DFT results

According to DFT (PBEsol), tetragonal Sr₂NiO₂F₂ [I4/mmm] has a K_0 of 102 GPa. At the PET-OMat-S (machine-learned potential) level, monoclinic Rb₃Cr₃TeS₅ [Cm] shows a K_0 of 47 GPa. According to PET-OMat-S (machine-learned potential), Pb4CdSTe4 [R3m] has a K_0 of 38 GPa. At the PET-OMat-S (machine-learned potential) level, hexagonal Hf₄GeC₂S [P6̄m2] shows a K_0 of 157 GPa. At the PET-OMAD-S (machine-learned potential) level, HgPb2I4 [C2/m] shows a K_0 of 6 GPa. At the DFT (PBEsol) level, La2ZnHg5Si2 [Amm2] shows a K_0 of 79 GPa. At the SevenNet-l3i5 (machine-learned potential) level, monoclinic MgZnPbSnTe₄ [P2/m] shows a K_0 of 42 GPa. At the DFT (r2SCAN) level, hexagonal ZrCo₃Si₂ [P6/mmm] shows a K_0 of 219 GPa. According to DFT (PBEsol), rhombohedral Mg₂Cu₃Bi [R3̄m] has a K_0 of 66 GPa. According to DFT (PBEsol), Li2In2SeS3 [C2] has a K_0 of 38 GPa. According to PET-OMAD-S (machine-learned potential), orthorhombic CsNaAuBi [Ama2] has a K_0 of 16 GPa. According to DFT (PBEsol), tetragonal Ru₃Al₅ [P4mm] has a K_0 of 135 GPa.